Simulation summary

| compound | symmetry | theory | bare plasma frequency ωpl [eV] | square root of the mean-square Fermi velocity [×10⁵ m/s] | ρλ [×10⁻¹⁶ Ω m²] | minimum plasma frequency [eV] | maximum plasma frequency [eV] | ρ0λ along the best axis [×10⁻¹⁶ Ω m²] |
|---|---|---|---|---|---|---|---|---|
| Zr6Bi2Te | Amm2, No. 38 | r2SCAN meta-GGA | 2.26 | 2.51 | 26.3 | 2.18 | 2.39 | 24.9 |
| Ti3Ir2CuGaAl2 | Amm2, No. 38 | r2SCAN meta-GGA | 1.51 | 2.31 | 57.3 | 1.15 | 1.88 | 43.8 |
| MnIrPtGa | I-4m2, No. 119 | r2SCAN meta-GGA | 3.50 | 5.73 | 24.5 | 3.03 | 4.29 | 17.2 |
| TmPtIn | P-62m, No. 189 | r2SCAN meta-GGA | 3.98 | 4.19 | 15.5 | 3.19 | 5.22 | 9.24 |